Relaxed structures from a DFT study of these cases:
- an O vacancy with added 2 H near the interface of amorphous ZrO2 on amorphous SiO2
- an O vacancy near the interface of amorphous ZrO2 on amorphous SiO2

They can include metastable forms and reference structures, such as a clean host or a free molecule. Learned potentials proposed many of the starting structures, and made any amorphous part.

A periodic cell (H2O149Si35Zr40, charge -2), relaxed in r2SCAN:
226
Lattice="11 0 0 0 11 0 0 0 24.5741" pbc="T T T"
O 7.053 3.656 0.079
Zr 8.063 7.349 0.138
Si 8.049 2.349 0.169
Zr 3.277 10.724 0.246
O 1.236 3.261 0.54
O 0.754 8.622 0.462
O 7.092 1.198 0.856
Zr 4.337 7.555 0.944
O 9.357 2.779 1.054
Zr 10.631 4.651 1.145
O 1.559 0.248 1.273
O 8.742 5.73 1.322
O 6.258 8.002 1.274
Zr 10.782 10.248 1.285
O 9.044 8.665 1.457
Zr 7.31 10.073 1.53
O 3.955 0.836 1.87
O 3.395 9.227 1.91
O 9.104 0.139 2.021
Zr 2.241 2.125 2.108
O 0.602 5.925 2.33
O 4.169 3.293 2.453
O 3.425 6.671 2.513
Zr 5.677 1.916 2.694
O 7.421 2.926 2.917
O 5.851 10.787 2.919
O 0.285 1.64 3.017
Zr 7.827 4.924 3.026
O 0.236 9.107 3.009
Zr 9.331 1.912 3.165
O 9.819 4.153 3.209
Zr 1.675 7.633 3.326
O 1.758 3.646 3.437
O 7.618 9.212 3.388
O 5.883 5.392 3.478
Zr 9.395 8.29 3.612
Zr 3.71 10.443 3.554
Zr 3.856 4.946 3.681
O 2.612 1.06 3.975
O 8.25 6.616 4.086
O 8.281 0.604 4.433
Zr 0.331 5.042 4.428
O 10.941 7.116 4.589
O 2.738 8.81 4.558
O 5.463 1.7 4.655
O 2.199 6.009 4.677
Zr 6.706 10.186 4.92
Zr 1.186 2.061 5.083
O 10.033 2.421 5.242
O 7.567 4.377 5.316
O 4.705 10.24 5.258
O 3.899 3.862 5.387
O 6.167 8.236 5.407
Zr 6.574 6.269 5.481
O 9.296 8.993 5.523
O 0.345 0.199 5.636
O 4.539 6.282 5.658
O 1.276 3.939 5.893
O 10.108 5.297 6.129
Zr 9.298 0.348 6.185
Zr 4.191 8.392 6.272
Zr 4.535 2.174 6.412
Zr 8.909 3.646 6.588
O 2.478 1.636 6.688
Zr 2.811 5.205 6.724
Zr 9.902 7.267 6.671
O 7.381 10.611 6.789
O 7.88 6.662 7.025
O 0.677 8.123 7.247
Zr 1.074 10.123 7.158
O 8.448 1.806 7.25
O 3 9.822 7.289
O 4.97 0.572 7.623
O 3.192 7.047 7.617
O 6.03 2.858 7.665
O 10.033 10.358 7.82
O 3.471 3.681 8.016
O 5.168 8.717 7.989
O 1.276 5.489 8.11
O 0.08 2.965 8.151
Zr 6.869 0.869 8.402
O 8.804 4.246 8.536
O 5.639 5.698 8.46
Zr 1.887 2.246 8.659
O 9.847 6.702 8.747
O 1.215 0.315 8.794
Zr 7.747 6.033 9.057
Zr 1.641 7.357 9.112
Zr 4.075 10.42 9.095
Zr 5.19 3.862 9.334
Zr 10.783 4.626 9.281
Zr 4.803 7.39 9.457
O 8.515 1.086 9.749
O 3.507 1.41 9.662
O 3.132 8.694 9.686
O 6.094 10.406 9.736
Zr 10.309 10.63 9.826
O 6.829 7.587 9.887
O 0.413 8.835 9.88
O 6.039 2.127 10.204
O 3.293 6.146 10.161
O 6.927 4.518 10.301
O 1.424 3.494 10.414
O 8.978 9.263 10.496
O 0.752 6.077 10.63
Zr 8.039 2.825 10.716
H 8.802 6.035 10.748
O 9.881 3.645 10.967
O 4.045 3.768 11.117
Zr 10.091 7.501 11.08
O 10.984 0.86 11.202
Zr 7.132 9.175 11.253
O 5.024 8.331 11.465
O 3.892 10.663 11.49
Zr 4.247 1.739 11.594
Zr 2.472 5.067 11.617
Zr 0.255 2.578 12.027
O 7.364 10.819 12.34
Si 4.156 9.345 12.388
O 2.411 1.977 12.541
H 9.687 6.168 12.531
O 8.03 2.332 12.616
O 0.243 8.021 12.634
O 5.548 1.627 13.066
Si 7.089 1.14 13.205
O 0.964 4.338 13.164
O 3.356 5.937 13.219
Si 8.46 7.165 13.208
O 7.121 8.22 13.228
O 2.876 8.72 13.171
O 5.133 9.75 13.66
O 0.314 1.854 13.928
Si 1.865 1.477 14.011
O 7.73 5.89 14.027
Si 10.963 7.702 14.185
O 2.097 10.923 14.206
O 9.37 7.884 14.417
Si 6.076 8.659 14.395
O 9.619 4.184 14.5
Si 2.267 9.376 14.528
Si 0.193 4.656 14.584
Si 4.205 6.061 14.567
O 5.267 7.301 14.681
O 7.452 0.873 14.763
O 4.94 4.62 14.769
O 0.381 6.244 14.764
O 0.88 8.745 15.026
O 2.764 2.255 15.09
Si 8.323 4.909 15.165
O 6.955 9.372 15.567
O 7.169 3.923 15.806
O 3.303 9.262 15.777
Si 7.635 10.824 15.949
O 0.684 3.981 15.991
O 3.388 6.291 15.98
Si 5.567 3.953 16.104
O 4.938 2.488 16.459
O 8.911 5.71 16.461
O 9.19 10.871 16.451
Si 3.382 2.043 16.559
O 0.274 1.483 16.986
O 3.092 0.544 17.064
Si 3.328 9.965 17.221
O 6.833 0.312 17.268
Si 0.871 3 17.253
O 5.066 4.854 17.385
Si 4.195 6.237 17.387
Si 10.002 0.67 17.608
O 2.47 2.952 17.552
O 5.338 7.367 17.619
O 4.749 9.86 17.907
Si 8.878 5.783 18.059
O 2.349 9.149 18.22
O 9.133 1.802 18.41
Si 6.144 10.411 18.393
O 0.142 3.492 18.626
O 3.129 6.544 18.574
O 10.192 6.533 18.623
O 7.63 6.602 18.576
O 8.682 4.334 18.741
Si 6.411 7.563 18.812
O 6.983 9.078 18.777
O 10.403 10.603 18.769
Si 9.652 3.139 19.175
Si 2.575 7.922 19.262
O 5.943 0.298 19.711
O 1.169 7.595 19.909
Si 10.626 7.218 20.016
O 5.813 7.155 20.262
O 9.823 8.594 20.35
Si 9.883 10.206 20.255
O 3.564 8.405 20.471
O 8.415 10.798 20.586
O 9.613 2.971 20.801
Si 7.008 0.524 20.889
O 7.181 2.113 21.02
O 10.424 6.16 21.236
Si 4.669 7.568 21.323
O 10.903 10.87 21.329
Si 8.344 2.902 21.813
O 3.92 6.266 21.928
O 7.773 4.359 22.214
O 6.351 10.952 22.237
O 5.399 8.491 22.457
O 1.034 7.487 22.717
Si 0.407 0.291 22.801
O 0.967 1.832 22.79
Si 10.664 6.557 22.799
O 2.587 4.066 22.938
O 5.185 4.201 22.898
Si 3.85 5.113 23.086
O 1.701 10.237 23.116
O 8.595 2.094 23.21
Si 6.132 9.721 23.233
O 9.421 7.431 23.302
Si 6.667 4.619 23.386
Si 1.968 2.762 23.699
Si 1.594 8.626 23.685
O 10.827 5.328 23.843
O 6.711 6.151 23.819
O 3.173 8.565 24.046
O 7.508 9.333 23.993
O 10.391 10.971 23.984
O 3.102 1.744 24.252
O 3.866 5.869 24.506
O 5.239 10.23 24.494

A periodic cell (H2O149Si35Zr40, charge -2), relaxed in r2SCAN:
226
Lattice="11 0 0 0 11 0 0 0 24.5741" pbc="T T T"
O 7.05 3.709 0.059
Si 8.005 2.388 0.195
Zr 8.081 7.365 0.174
Zr 3.331 10.812 0.198
O 1.262 3.295 0.529
O 0.802 8.764 0.56
O 7.03 1.276 0.907
Zr 4.341 7.628 0.902
O 9.322 2.813 1.068
O 1.645 0.337 1.22
Zr 10.611 4.644 1.202
O 6.268 8.004 1.222
O 9.05 8.739 1.44
Zr 10.817 10.444 1.401
O 8.725 5.831 1.487
Zr 7.28 10.106 1.501
O 4.002 0.929 1.841
O 3.448 9.314 1.878
O 9.014 0.18 2.017
Zr 2.252 2.169 2.096
O 0.625 5.935 2.316
O 4.15 3.399 2.502
O 3.434 6.736 2.469
Zr 5.677 2 2.721
O 0.187 1.472 2.9
O 5.862 10.83 2.941
O 7.403 3.044 2.989
O 0.217 9.191 3.033
Zr 9.265 1.942 3.168
O 9.827 4.161 3.246
Zr 7.869 5.046 3.257
Zr 1.643 7.688 3.27
O 7.529 9.129 3.323
O 1.554 3.55 3.425
Zr 9.357 8.313 3.535
Zr 3.756 10.502 3.511
O 5.944 5.501 3.626
Zr 3.976 5.104 3.704
O 2.573 1.066 3.927
O 8.207 0.618 4.405
Zr 0.354 5.067 4.417
O 8.376 6.663 4.367
O 10.954 7.171 4.514
O 2.757 8.841 4.489
O 5.378 1.748 4.649
O 2.2 6.031 4.628
Zr 6.721 10.088 4.917
Zr 1.157 2.052 5.041
O 10.02 2.402 5.226
O 4.725 10.231 5.239
O 3.878 3.887 5.346
O 9.235 9.119 5.407
O 7.621 4.444 5.518
O 6.159 8.162 5.489
O 0.302 0.205 5.606
O 4.463 6.312 5.614
O 1.279 3.936 5.879
Zr 6.538 6.205 5.921
Zr 9.244 0.376 6.133
O 10.17 5.352 6.124
Zr 4.135 8.418 6.175
Zr 4.505 2.226 6.421
Zr 9.887 7.342 6.501
O 2.432 1.645 6.66
Zr 9.062 3.671 6.71
Zr 2.82 5.191 6.665
O 7.334 10.669 6.768
O 0.686 8.172 7.058
O 8.022 6.881 7.181
Zr 0.982 10.202 7.17
O 8.442 1.847 7.256
O 2.899 9.817 7.334
O 4.929 0.606 7.611
O 3.218 7.06 7.567
O 6.003 2.911 7.657
O 9.929 10.345 7.78
O 5.101 8.819 7.895
O 3.495 3.667 7.976
O 0.031 3.068 8.148
O 1.359 5.472 8.101
O 5.767 5.746 8.05
Zr 6.82 0.963 8.35
Zr 1.863 2.323 8.601
O 8.848 4.334 8.607
O 1.036 0.473 8.733
O 10.117 6.785 8.693
Zr 1.607 7.437 8.842
Zr 4.066 10.375 9.044
Zr 8.011 6.226 9.217
Zr 5.204 4.055 9.31
Zr 4.823 7.361 9.276
Zr 10.837 4.738 9.37
O 3.402 1.332 9.613
O 6.763 7.754 9.595
O 8.511 1.174 9.744
O 3.148 8.547 9.692
O 0.417 8.966 9.667
O 6.126 10.458 9.679
Zr 10.215 10.836 9.781
O 3.775 5.769 10.003
O 6.034 2.242 10.14
O 6.921 4.723 10.322
O 1.459 3.567 10.414
H 9.406 5.85 10.644
O 1.044 6.254 10.556
Zr 8.016 2.941 10.685
Zr 10.262 7.656 10.818
O 9.156 9.455 10.812
O 9.908 3.601 11.008
Zr 7.159 9.154 11.047
O 4.076 3.669 11.14
O 0.069 0.858 11.206
O 5.098 8.25 11.392
O 3.904 10.572 11.383
Zr 4.26 1.68 11.495
Zr 2.621 5.068 11.52
Zr 0.322 2.581 12.02
Si 4.185 9.257 12.272
O 7.28 10.729 12.305
O 2.455 1.941 12.515
O 7.933 2.301 12.534
H 8.926 6.321 12.555
O 0.042 7.735 12.661
O 5.49 1.542 13.034
Si 7.037 1.074 13.131
O 2.887 8.656 13.068
O 0.959 4.335 13.165
O 3.464 5.837 13.194
O 7.243 8.069 13.177
O 5.15 9.667 13.557
Si 8.349 6.986 13.726
O 0.358 1.824 13.914
Si 1.908 1.433 13.976
O 2.139 10.871 14.14
Si 10.982 7.593 14.243
Si 6.108 8.613 14.285
Si 2.325 9.325 14.44
O 9.584 4.154 14.48
Si 0.197 4.57 14.593
O 7.631 5.871 14.648
Si 4.29 5.974 14.556
O 5.302 7.261 14.605
O 9.408 7.809 14.633
O 7.469 0.843 14.69
O 5.064 4.558 14.825
O 0.373 6.155 14.852
O 0.933 8.69 14.934
O 2.779 2.206 15.083
Si 8.383 4.677 15.453
O 6.986 9.334 15.452
O 3.344 9.201 15.702
O 3.437 6.212 15.943
Si 7.621 10.8 15.883
O 7.197 3.708 16.026
O 0.67 3.873 15.984
Si 5.574 3.851 16.194
O 4.893 2.409 16.523
O 9.151 10.848 16.462
Si 3.335 1.967 16.569
O 9.188 5.273 16.718
O 3.017 0.456 17.021
O 0.218 1.431 17.019
O 6.773 0.265 17.177
Si 3.316 9.887 17.161
Si 0.827 2.936 17.28
O 5.052 4.785 17.439
Si 4.176 6.162 17.388
Si 9.936 0.646 17.64
O 2.424 2.865 17.574
O 5.278 7.328 17.622
O 4.723 9.831 17.88
O 2.338 9.037 18.132
Si 8.923 5.685 18.242
O 7.609 6.557 18.338
Si 6.13 10.375 18.339
O 9.073 1.809 18.421
O 3.075 6.452 18.544
O 0.087 3.464 18.637
Si 6.425 7.52 18.746
O 6.985 9.041 18.692
O 10.175 6.544 18.763
O 10.342 10.598 18.813
O 8.662 4.345 19.101
Si 2.595 7.862 19.228
Si 9.637 3.079 19.276
O 5.957 0.273 19.652
O 1.219 7.599 19.967
Si 10.676 7.233 20.126
O 5.918 7.121 20.235
Si 9.866 10.214 20.321
O 3.663 8.375 20.35
O 9.876 8.606 20.45
O 8.371 10.739 20.62
Si 6.975 0.502 20.871
O 9.662 2.797 20.883
O 7.18 2.086 21.003
O 10.487 6.168 21.333
Si 4.736 7.556 21.264
O 10.856 10.931 21.38
Si 8.343 2.833 21.842
O 3.944 6.278 21.855
O 7.814 4.316 22.189
O 6.276 10.954 22.206
O 5.418 8.485 22.419
Si 0.398 0.357 22.842
O 0.971 1.893 22.788
O 1.049 7.521 22.832
O 2.596 4.13 22.921
O 5.213 4.245 22.854
Si 10.681 6.598 22.892
Si 3.878 5.156 23.046
O 1.689 10.297 23.117
O 8.531 2.04 23.25
Si 6.147 9.712 23.21
Si 6.703 4.646 23.343
O 9.449 7.499 23.345
Si 1.992 2.816 23.679
O 6.801 6.182 23.735
Si 1.586 8.714 23.753
O 10.78 5.356 23.923
O 3.185 8.653 24.026
O 7.531 9.353 23.958
O 10.417 0.065 24.059
O 3.159 1.804 24.169
O 3.914 5.944 24.445
O 5.285 10.221 24.5

A periodic cell (H2O149Si35Zr40, charge +4), relaxed in r2SCAN:
226
Lattice="11 0 0 0 11 0 0 0 24.5741" pbc="T T T"
Si 7.999 2.381 0.208
O 7.092 3.767 0.212
Zr 3.259 10.766 0.219
O 0.736 8.678 0.394
O 1.241 3.268 0.541
Zr 4.367 7.601 0.878
O 7.03 1.274 0.971
O 9.339 2.81 1.056
Zr 10.705 4.692 1.056
O 8.841 5.86 1.185
O 6.292 8.011 1.231
Zr 10.774 10.31 1.184
O 1.575 0.281 1.309
O 9.033 8.735 1.341
Zr 7.257 10.075 1.472
O 3.963 0.845 1.888
O 9.092 0.163 2.017
O 3.293 9.188 1.979
Zr 2.265 2.147 2.075
O 0.665 5.967 2.291
O 4.202 3.317 2.461
O 3.493 6.669 2.499
Zr 5.704 1.933 2.671
Zr 7.857 4.994 2.715
O 0.239 9.135 2.917
O 5.832 10.783 2.944
O 7.424 3.026 3.01
O 0.293 1.718 3.052
Zr 9.312 1.944 3.103
O 9.789 4.241 3.146
Zr 1.751 7.72 3.197
O 7.593 9.18 3.328
Zr 9.393 8.303 3.357
O 1.797 3.684 3.456
O 5.944 5.398 3.505
Zr 3.7 10.464 3.542
Zr 3.865 4.978 3.635
O 2.643 1.107 4.028
O 8.284 6.56 4.029
Zr 0.356 5.091 4.309
O 8.244 0.644 4.425
O 10.948 7.19 4.471
O 2.717 8.804 4.61
O 5.499 1.687 4.668
O 2.2 6.035 4.664
Zr 6.721 10.175 4.869
Zr 1.167 2.102 5.031
O 9.987 2.437 5.237
Zr 6.576 6.264 5.335
O 9.312 9.099 5.333
O 4.703 10.225 5.268
O 3.886 3.886 5.428
O 6.199 8.257 5.502
O 4.529 6.32 5.625
O 0.319 0.255 5.687
O 1.227 3.961 5.933
O 7.351 4.455 5.851
O 10.104 5.363 5.969
Zr 9.252 0.472 6.146
Zr 4.203 8.393 6.207
Zr 4.514 2.146 6.311
Zr 9.871 7.387 6.257
Zr 8.979 3.736 6.573
Zr 2.774 5.2 6.641
O 2.467 1.654 6.734
O 7.386 10.691 6.78
O 8.054 6.862 7.061
Zr 0.954 10.122 7.162
O 8.447 1.914 7.335
O 2.876 9.731 7.347
O 0.348 8.093 7.504
O 4.943 0.53 7.612
O 3.134 7.049 7.59
O 5.926 2.811 7.705
O 9.979 10.441 7.884
O 3.405 3.781 8.099
O 5.107 8.732 8.056
Zr 6.841 0.947 8.318
O 1.178 5.558 8.26
O 0.07 2.892 8.365
O 8.988 4.516 8.487
O 5.634 5.765 8.451
Zr 1.96 2.272 8.63
O 1.23 0.27 8.838
Zr 7.615 6.035 8.873
H 9.988 7.453 8.879
Zr 3.95 10.447 9.009
Zr 1.777 7.361 9.082
Zr 5.166 3.845 9.327
Zr 10.862 4.543 9.41
Zr 4.844 7.415 9.499
O 9.651 6.839 9.566
O 3.513 1.455 9.676
O 6.08 10.441 9.742
O 8.512 1.028 9.809
O 3.165 8.669 9.792
Zr 10.314 10.894 9.834
O 7.015 7.616 10.008
O 0.419 8.904 10.114
O 6.064 2.146 10.237
O 7.003 4.524 10.201
O 3.356 6.125 10.165
O 1.411 3.626 10.573
Zr 8.018 2.812 10.772
O 0.9 6.328 10.944
O 9.789 3.865 11.11
Zr 6.891 9.381 11.141
O 10.956 1.109 11.181
O 4.126 3.778 11.167
O 9.155 9.461 11.225
Zr 10.503 7.671 11.257
O 3.929 10.65 11.444
O 5.096 8.323 11.477
Zr 4.217 1.744 11.641
Zr 2.644 5.072 11.742
H 8.975 10.06 11.996
Zr 0.221 2.777 12.19
Si 4.122 9.327 12.339
O 7.428 10.815 12.443
O 2.406 2.058 12.571
O 7.994 2.356 12.656
O 2.794 8.683 12.997
O 5.527 1.565 13.074
O 9.873 7.206 13.226
Si 7.076 1.163 13.289
O 1.049 4.436 13.336
O 3.543 5.93 13.288
O 7.361 8.171 13.356
O 5.15 9.685 13.58
Si 1.883 1.485 14.037
O 0.327 1.875 13.974
O 2.076 10.902 14.035
Si 8.424 7.233 14.137
Si 6.117 8.694 14.411
Si 2.183 9.358 14.362
O 9.72 4.111 14.522
O 7.817 5.804 14.458
O 0.68 8.756 14.499
Si 4.358 6.014 14.681
O 5.377 7.313 14.722
O 7.433 0.956 14.832
Si 0.29 4.564 14.806
Si 10.734 7.521 14.756
O 5.125 4.592 14.855
O 2.792 2.2 15.126
O 0.444 6.174 15.131
Si 8.448 4.621 15.431
O 9.278 7.851 15.399
O 6.999 9.464 15.513
O 3.084 9.12 15.653
O 7.234 3.7 15.969
O 3.473 6.208 16.031
Si 7.699 10.894 16.004
Si 5.614 3.828 16.217
O 0.764 3.855 16.151
O 9.275 10.945 16.382
O 4.961 2.361 16.472
Si 3.404 1.929 16.605
O 9.197 5.272 16.687
O 3.048 0.405 16.97
O 0.344 1.405 17.119
Si 3.367 9.841 17.097
O 6.984 0.294 17.377
Si 0.947 2.893 17.451
O 5.074 4.724 17.474
Si 4.167 6.085 17.508
O 4.908 9.817 17.461
Si 9.996 0.67 17.665
O 2.555 2.821 17.658
O 5.226 7.272 17.788
Si 8.953 5.697 18.226
O 2.523 9.005 18.165
O 7.594 6.501 18.312
Si 6.144 10.315 18.335
O 9.157 1.855 18.42
O 3.023 6.356 18.623
O 10.194 6.625 18.647
O 0.211 3.422 18.796
Si 6.444 7.453 18.837
O 6.959 8.981 18.751
O 10.251 10.537 18.787
O 8.78 4.377 19.119
Si 9.707 3.084 19.341
Si 2.638 7.819 19.27
O 5.809 0.15 19.665
O 1.196 7.729 19.917
Si 10.675 7.276 20.04
Si 9.774 10.188 20.3
O 6.014 7.06 20.352
O 3.717 8.288 20.399
O 9.801 8.58 20.452
O 8.283 10.724 20.635
Si 6.861 0.469 20.848
O 9.604 2.762 20.937
O 7.091 2.056 20.972
O 10.539 6.139 21.199
Si 4.786 7.485 21.321
O 10.824 10.915 21.309
Si 8.249 2.784 21.831
O 4.007 6.202 21.913
O 6.152 10.971 22.214
O 7.76 4.268 22.252
O 5.404 8.437 22.512
Si 0.403 0.353 22.735
O 0.998 1.876 22.748
Si 10.782 6.559 22.739
O 1.144 7.487 22.686
O 2.598 4.096 22.96
O 5.194 4.145 23.02
Si 3.883 5.102 23.101
O 1.694 10.293 23.078
O 9.537 7.446 23.233
Si 6.071 9.739 23.215
O 8.401 1.995 23.262
Si 6.682 4.612 23.413
Si 1.608 8.681 23.631
Si 1.977 2.787 23.674
O 10.929 5.34 23.8
O 6.749 6.168 23.759
O 7.502 9.419 23.927
O 10.403 0.084 23.954
O 3.177 8.659 24.054
O 3.094 1.775 24.295
O 3.891 5.924 24.498
Zr 8.085 7.44 24.499
O 5.246 10.199 24.568

A periodic cell (H2O149Si35Zr40, charge +4), relaxed in r2SCAN:
226
Lattice="11 0 0 0 11 0 0 0 24.5741" pbc="T T T"
Si 7.965 2.359 0.186
O 7.083 3.783 0.226
Zr 3.269 10.721 0.215
O 0.717 8.655 0.353
O 1.234 3.249 0.503
O 6.988 1.273 0.949
Zr 4.34 7.547 0.907
O 9.313 2.793 1.011
Zr 10.704 4.686 1.006
O 8.865 5.822 1.046
O 6.263 7.965 1.206
Zr 10.763 10.276 1.162
O 1.586 0.222 1.293
O 9.016 8.702 1.329
Zr 7.244 10.063 1.456
O 3.976 0.803 1.872
O 9.064 0.146 1.954
Zr 2.261 2.11 2.01
O 3.323 9.17 1.98
O 0.614 5.964 2.28
O 4.115 3.269 2.43
Zr 7.782 4.923 2.502
O 3.427 6.634 2.535
Zr 5.67 1.935 2.684
O 0.207 9.118 2.895
O 0.305 1.701 2.954
Zr 9.309 1.933 3.047
O 7.423 2.983 2.998
O 9.737 4.225 3.046
O 5.867 10.812 2.978
Zr 1.709 7.726 3.251
O 7.537 9.1 3.286
O 5.86 5.187 3.448
Zr 9.36 8.237 3.356
O 1.754 3.684 3.455
Zr 3.744 10.436 3.537
Zr 3.73 4.913 3.638
O 8.18 6.45 3.806
O 2.681 1.089 4.013
Zr 0.189 5.143 4.262
O 8.251 0.614 4.352
O 10.917 7.212 4.436
O 2.738 8.808 4.616
O 5.425 1.787 4.684
O 2.074 5.994 4.712
Zr 1.183 2.111 4.918
Zr 6.807 10.105 4.871
O 10.031 2.429 5.126
Zr 6.487 6.255 5.15
O 4.796 10.159 5.238
O 9.2 9.07 5.294
O 0.333 0.264 5.509
O 3.671 3.869 5.465
O 4.431 6.326 5.541
O 6.267 8.182 5.593
O 9.941 5.513 5.944
O 0.934 3.944 5.977
Zr 9.29 0.525 6.063
Zr 4.229 8.383 6.245
Zr 4.441 2.156 6.333
Zr 10.044 7.599 6.438
O 7.296 5.358 6.648
Zr 2.658 5.27 6.664
O 2.339 1.601 6.776
Zr 9.86 3.675 6.847
O 7.444 10.774 6.756
Zr 1.159 10.406 7.097
O 8.55 2.067 7.198
O 0.723 8.36 7.291
O 3.047 9.851 7.303
O 5.011 0.58 7.575
O 5.89 2.88 7.648
O 3.154 7.035 7.643
O 10.098 10.541 7.739
O 8.735 7.485 7.841
O 3.312 3.815 8.102
O 5.159 8.696 8.099
Zr 6.938 1.08 8.22
O 0.964 5.701 8.223
O 0.082 3.037 8.384
O 9.107 4.505 8.521
O 5.525 5.753 8.62
Zr 7.681 5.956 8.574
Zr 1.949 2.335 8.736
O 1.201 0.361 8.907
Zr 4.096 10.461 8.995
Zr 1.659 7.484 9.072
Zr 5.167 3.855 9.327
Zr 4.722 7.373 9.51
O 6.21 10.466 9.645
O 8.527 1.09 9.716
O 3.535 1.462 9.666
Zr 10.789 4.757 9.7
O 3.087 8.772 9.74
Zr 10.287 10.824 9.74
O 0.185 8.824 9.933
O 7.04 4.471 10.122
O 3.195 6.207 10.213
O 9.305 6.295 10.217
O 6.948 7.49 10.156
O 6.031 2.132 10.258
O 1.406 3.617 10.588
Zr 7.98 2.811 10.811
O 0.811 6.335 10.941
H 6.995 6.861 10.896
O 10.884 0.923 11.239
O 9.819 3.658 11.177
O 4.089 3.822 11.17
Zr 10.248 7.59 11.19
Zr 6.804 9.54 11.201
O 9.017 9.471 11.206
O 4.111 10.658 11.429
O 5.058 8.302 11.454
Zr 4.239 1.79 11.637
Zr 2.584 5.106 11.777
H 9.032 10.077 11.976
Zr 0.268 2.607 12.176
Si 4.133 9.322 12.338
O 7.342 10.977 12.416
O 2.405 1.97 12.562
O 7.835 2.499 12.735
O 2.797 8.717 12.993
O 5.415 1.62 13.183
O 9.896 7.226 13.25
O 1.04 4.374 13.311
O 3.526 5.946 13.31
Si 6.981 1.27 13.356
O 7.393 8.171 13.376
O 5.209 9.659 13.547
O 0.359 1.835 14.014
Si 1.919 1.462 14.071
O 2.115 10.888 14.109
Si 8.458 7.231 14.164
Si 6.142 8.674 14.426
Si 2.214 9.339 14.396
O 9.714 4.074 14.526
O 7.834 5.804 14.461
O 0.73 8.732 14.589
Si 4.354 6.011 14.695
O 5.39 7.3 14.728
Si 0.288 4.519 14.781
Si 10.766 7.498 14.764
O 7.392 0.963 14.865
O 5.119 4.589 14.866
O 2.835 2.218 15.123
O 0.458 6.13 15.098
Si 8.454 4.607 15.427
O 9.315 7.828 15.431
O 7.012 9.459 15.526
O 3.169 9.096 15.648
O 7.234 3.7 15.972
O 3.472 6.21 16.043
Si 7.707 10.893 16.016
O 0.774 3.828 16.137
Si 5.618 3.83 16.228
O 9.291 10.964 16.354
O 4.984 2.357 16.494
Si 3.428 1.925 16.609
O 9.204 5.253 16.684
O 3.075 0.396 16.95
O 0.368 1.389 17.128
Si 3.407 9.835 17.092
O 7.032 0.269 17.416
Si 0.961 2.883 17.447
O 5.074 4.724 17.483
Si 4.163 6.082 17.519
O 4.943 9.819 17.469
Si 10.005 0.67 17.653
O 2.569 2.81 17.659
O 5.22 7.272 17.8
Si 8.956 5.693 18.216
O 2.55 9.005 18.152
O 7.585 6.479 18.303
O 9.174 1.863 18.407
Si 6.17 10.297 18.36
O 3.015 6.351 18.631
O 10.188 6.641 18.617
O 0.229 3.42 18.791
Si 6.443 7.431 18.847
O 6.967 8.957 18.787
O 10.232 10.527 18.771
O 8.8 4.382 19.127
Si 9.724 3.085 19.336
Si 2.638 7.823 19.263
O 5.811 0.138 19.678
O 1.184 7.761 19.887
Si 10.671 7.284 20.011
Si 9.77 10.182 20.289
O 6.005 7.023 20.355
O 3.713 8.276 20.401
O 9.782 8.574 20.439
O 8.289 10.737 20.643
Si 6.865 0.48 20.852
O 7.089 2.071 20.944
O 9.611 2.754 20.932
O 10.555 6.132 21.156
Si 4.784 7.477 21.322
O 10.843 10.89 21.287
Si 8.249 2.785 21.813
O 4.008 6.205 21.939
O 6.161 10.995 22.225
O 7.779 4.269 22.256
O 5.412 8.455 22.483
O 1.162 7.476 22.645
Si 0.428 0.327 22.71
O 1.028 1.848 22.709
Si 10.803 6.543 22.697
O 2.618 4.064 22.933
O 5.209 4.13 23
Si 3.89 5.079 23.101
O 1.72 10.266 23.057
O 8.359 1.982 23.24
O 9.553 7.427 23.189
Si 6.074 9.745 23.204
Si 6.686 4.619 23.399
Si 1.985 2.764 23.648
Si 1.616 8.656 23.61
O 10.972 5.324 23.748
O 6.735 6.173 23.734
O 10.427 0.076 23.931
O 7.506 9.42 23.915
O 3.18 8.616 24.062
O 3.084 1.756 24.313
Zr 8.101 7.442 24.449
O 3.888 5.864 24.519
O 5.26 10.194 24.564
